Calculated properties

[hybrid DFT (HSE06)] substitutional F at the O site in a-InGaZnO with In:Ga:Zn = 4:2:3 (remark: a learned potential made the glass; not checked against measurements; some of its traps are shallow in r2SCAN, and may ionise in a larger cell): σ[ε(+1/-1)], site-to-site = 0.20 eV
[hybrid DFT (HSE06)] Si_db (back-bonded to two Si and one O) in the vicinity of the interface of HfO2/SiO2 on a Si(001) substrate (model no. 2), in the silicon, 0.6 Å away from interface 1 with SiO2, top (001) face (remark: one site in one model; shallow levels aren't counted): stable charge state at the Si VBM = 1 e, stable charge state with the Fermi level at the conduction band minimum of Si = -1 e
[r2SCAN+rVV10] a 4-layer stack of InSe in AbbA BccB AbbA BccB stacking, sites lettered from the bottom, anions in capitals, doped by two symmetric gates, carriers at 300 K, atoms held fixed (remark: not checked against measurements; rough if the carriers fill a light pocket): Fermi level relative to the valence band maximum at a hole density of 3×10¹³ cm⁻² = 1 meV, Fermi level relative to the valence band maximum at a hole density of 1×10¹³ cm⁻² = 42 meV, Fermi level relative to the valence band maximum at a hole density of 0.3×10¹³ cm⁻² = 77 meV, Fermi level position with respect to the CBM for 0.3×10¹³ electrons/cm² = 56 meV, Fermi level position with respect to the CBM for 1×10¹³ electrons/cm² = 132 meV, Fermi level position with respect to the CBM for 3×10¹³ electrons/cm² = 339 meV
[PBE0-D3(BJ)//ωB97X-D3(BJ)] cleavage of the PO(OH)2–OH bond in gas-phase H3PO4, parent molecule: phosphoric acid (remark: not checked against measurements): BDE(0 K) = 4.98 eV
[DFT (PBEsol)] Li2Sr3 [P42/mnm], r2SCAN structure (remark: the structure isn't fully relaxed): mean Fermi velocity vF = 3.43 ×10⁵ m/s
[r2SCAN+rVV10] SiH3 adsorbed on fluorinated monoclinic HfO2(-111), with 18.3 F per nm², coverage 0.76 per nm², intact (remark: the surface is metastable, as it has a lower form; a bond of the surface opens): E_def(surface) = 1.92 eV, E_def(adsorbate) = 0.01 eV, interaction energy of the deformed adsorbate and surface = -2.85 eV, non-local dispersion part of the adsorption energy = -0.15 eV, ΔZPE_ads = 0.16 eV, highest-frequency harmonic mode of the adsorbate = 2342 1/cm
[RPBE//rev-vdW-DF2] elementary step SiHCl3* + * → SiCl3* + H* on Mo(111) (remark: not checked against measurements): reaction energy E_rxn, non-interacting separate adsorbates = -2.29 eV
[transition-state theory on HSE06-D3(BJ)//r2SCAN+rVV10] Si(100) (2×1) reconstructed surface with every dimer atom capped by one Cl, reaction Cl* + PH3 → PH2* + HCl, lateral cell area 1.18 nm², under 10 Pa of gas (remark: r2SCAN+rVV10 missed its lab check on sticking probabilities): log10 of the net turnover frequency in s⁻¹ at 150 °C, neglecting competing reactions = -7.3, log10 of the net turnover frequency in s⁻¹ at 250 °C, neglecting competing reactions = -5.7, log10 of the net turnover frequency in s⁻¹ at 350 °C, neglecting competing reactions = -4.6, log10 of the net turnover frequency in s⁻¹ at 450 °C, neglecting competing reactions = -3.8
[r2SCAN ΔSCF] InGaZnO4 [P2/m], Ir on Ga's site, Ga and Zn ordered in rows, charge +2, atom: O with 1 Ir at 1.84 Å, 2 Zn at 2.08 to 2.09 Å and 1 Ga at 2.39 Å, 1.8 Å from the defect (remark: such values missed their lab check; less sure, as charge may have moved towards the hole): O 1s BE shift referenced to the same crystallographic site in the pristine host = 1.89 eV, O 1s XPS chemical shift vs. the mean of all oxygen sites in the defect-free crystal = 1.96 eV, final-state contribution to the O 1s core-level shift relative to the same site in the perfect crystal = -0.75 eV
[transition-state theory on r2SCAN+rVV10 (no better than guessing on published processes)] bare Ru(0001) versus amorphous Si3N4 with 4.3 NH2 and 4.3 NH per nm², initial uptake of bis(ethylcyclopentadienyl)ruthenium after the inhibitor butanal (100 Pa; a full layer wherever it stays), precursor at 10 Pa (remark: this method missed its lab check on sticking probabilities; first steps on ideal surfaces, not a film's selectivity; one patch of a glass that a learned potential made; the slab has a lower form; this approach missed its lab check on selectivity; uptake on Ru(0001) is rough; uptake on Si3N4 is rough): lg of the substrate-to-substrate uptake rate ratio, Ru(0001) divided by Si3N4, T = 150 °C = 11.7, lg of the substrate-to-substrate uptake rate ratio, Ru(0001) divided by Si3N4, T = 250 °C = 9.5, lg of the substrate-to-substrate uptake rate ratio, Ru(0001) divided by Si3N4, T = 350 °C = 7.9
[PBE0-D3(BJ)] gas-phase reaction IrO2 → Ir + O2 (remark: the same calculation in ωB97M-V missed its lab check on main-group barriers): ΔH‡(298 K), single step = 438.5 kJ/mol, activation entropy at 298 K and 1 bar (one step) = 6 J/(mol K)
[harmonic transition-state theory on r2SCAN+rVV10//rev-vdW-DF2] elementary step C2H4_ad → 2 CH2_ad on Si-terminated Mo5Si3(110) (remark: the same calculation in rev-vdW-DF2 missed its lab check on barriers): log10 of the rate constant of the forward reaction in s⁻¹ at 200 °C = -3.1, log10 of the rate constant of the forward reaction in s⁻¹ at 300 °C = -0.3, log10 of the rate constant of the forward reaction in s⁻¹ at 400 °C = 1.6, log10(k_rev/s⁻¹) at 300 °C, per site at unit coverages = 1.2, base-10 logarithm of the reactive sticking coefficient at 300 °C = -3.4
[RPBE on r2SCAN geometries] hafnium nitride (HfN) [Fm-3m], vacancy-assisted Si migration, on the Hf sublattice, in a pair with one Hf vacancy (remark: the same calculation in r2SCAN missed its lab check): activation energy of diffusion at a fixed vacancy concentration = 3.51 eV
[HSE06 (partly with r2SCAN force constants) + T-matrix and Boltzmann transport] beta-Si3N4, N vacancy, N site at Wyckoff 2c (3-fold axis), q = +1, without phonon–carrier scattering, defect density 1e20 cm⁻³, orientational average (remark: the same calculation in r2SCAN missed its lab check on dopants that give free carriers; the defect's scattering is probably a little low; this method makes the pure crystal's conductivity far too high; a lower structure may have been missed; this charge state may not be the stable one): κL at 200 K = 153 W/m-K, κL at 400 K = 80.4 W/m-K, κL at 600 K = 55.6 W/m-K
[r2SCAN-D4//ωB97X-D3(BJ)] gaseous La(iPr-fmd), name: (N,N'-diisopropylformamidinato)lanthanum (remark: not checked against measurements): first VDE of the corresponding monoanion = 0.50 eV
[DFT (r2SCAN)] Cl substituting for Co at the coincidence interface of Si-terminated CoSi2(111) with β-Si3N4(0001), most stable site, solute coverage 1 atom per 0.49 nm², 4:1 coincidence cell, 0° rotation, Si3N4 strained -1.2% and -1.2% (remark: an idealized interface, with no sites tried inside the Si3N4): smallest Cl-Si spacing around the Cl solute = 2.27 Å, smallest Cl-N spacing around the Cl solute = 2.75 Å, Bader partial charge of the Cl impurity atom = -0.83 e, Voronoi volume of the Cl solute = 16.3 Å³
[rev-vdW-DF2//PBE0-D3(BJ)] gas-phase reaction Al(C2H5)2(acac) → Al(C2H5)2 + acac, acac: acetylacetonate (remark: not checked against measurements): heat of reaction, ΔH, at 298 K = 551.4 kJ/mol
[harmonic transition-state theory on optB88-vdW//rev-vdW-DF2] reaction AlCl3* + CoCl2* → AlCl4* + CoCl* on the Al/Co-terminated CoAl(110) surface (remark: the same calculation in rev-vdW-DF2 missed its lab check on barriers; only an estimate, as no saddle converged): log10 of the site-normalized forward rate constant in s⁻¹ at unit coverages, 200 °C = 0.6, log10 of the site-normalized forward rate constant in s⁻¹ at unit coverages, 300 °C = 2.7, log10 of the site-normalized forward rate constant in s⁻¹ at unit coverages, 400 °C = 4.1
[r2SCAN on r2SCAN+rVV10 geometries] clean (111) surface of aluminum, C atom (bonded to 3 H and C) of intact adsorbed EtOH, coverage = 0.91/nm2: ground-state Bader charge of C = -0.02 e
[transition-state theory on optB88-vdW//r2SCAN+rVV10] a-SiO2 with an OH site density of 4.1 sites/nm², HfCl4 adsorbed on a full inhibitor layer of butanoic acid (bound by nPrCOOH + OH* → C4H7O2* + H2O; 3.4 per nm²), lateral cell area 1.45 nm², under 10 Pa of gas (remark: not checked against measurements; one patch of a glass that a learned potential made; the slab has a lower form; with estimated vibrations): log10 of the fractional coverage of physisorbed or chemisorbed intact molecules in equilibrium with the gas at 250 °C, not counting reactions = 0.0
[transition-state theory on r2SCAN+rVV10 (no better than guessing on published processes)] bare Cu(111) surface relative to amorphous SiO2 with 4.1 OH nm⁻², initial uptake of Hf(NO3)4 after the inhibitor acetylacetone (enol) (100 Pa; a layer with a one-molecule gap in each cell wherever it stays), p_precursor = 10 Pa (remark: this method missed its lab check on sticking probabilities; first steps on ideal surfaces, not a film's selectivity; one patch of a glass that a learned potential made; the limits are for a further step that takes 1 s or no time; the slab has a lower form; this approach missed its lab check on selectivity; uptake on Cu(111) may be too high): minimum log10 ratio of the uptake rate on Cu(111) to that on SiO2 at 150 °C = 0.0, upper bound of log_10(r_Cu(111)/r_SiO2), r = uptake rate, at 150 °C = 1.8
[DFT (r2SCAN)] interstitial Al in OH-containing a-SiO2 at one OH group per six Si, net charge +1, Fermi energy at midgap, cell average over ground-state sites (remark: not checked against measurements; the glass is a bond-switching model; the glass settled further in some cells): E_sol vs. bulk Al = -1.40 eV, solution energy referenced to the isolated Al atom = -4.99 eV
[RPBE//rev-vdW-DF2] the reaction Cu(P(CH3)3)(Cp)* → Cu(Cp)* + P(CH3)3* on Al-terminated θ-CuAl2(001): intrinsic activation energy of the surface step, from the adsorbed reactant = 0.41 eV, transition-state energy relative to the gas-phase reactant = -0.05 eV
[CCSD(T)//ωB97X-D3(BJ)] Cl⁻ formation from gaseous HfF3Cl by electron-induced ion-pair dissociation, leaving HfF3⁺ (remark: not checked against measurements): thermodynamic threshold (T = 0 K) = 9.79 eV